Calculated properties

With PBE+D3(BJ), we obtain for rhombohedral indium bismuth gallium oxide (InBi2GaO6) (space group R3, #146) a calculated band gap of 2.97 eV.

As measured, InN (wurtzite, P63mc) has a band gap of 0.69 eV (0 K). With PBEsol, we obtain for rocksalt indium nitride (space group Fm-3m, #225) (remark: doubtful: the gap is so narrow that the bands may be crossed or inverted) a calculated band gap of 0.04 eV.